Simulation summary

aqueous [Fe(C9H6NO)(H2O)4]²⁺ ion, octahedral, sextet, ligand bound by 1 phenolic O and 1 ring N; ligand, in any protonation state: 8-hydroxyquinolinate by ωB97M-V/SMD//B3LYP-D4 with no outer waters (remark: a ligand is largely a radical, so the oxidation state is only formal) => intrinsic atomic orbital (IAO) charge of the Fe atom 1.55 e, intrinsic atomic orbital charge on the 8-hydroxyquinolinate ligand 0.05 e, mean net charge per inner-sphere water molecule in the intrinsic atomic orbital basis 0.10 e, maximum hydrogen IAO charge 0.439 e, Fe spin population 3.92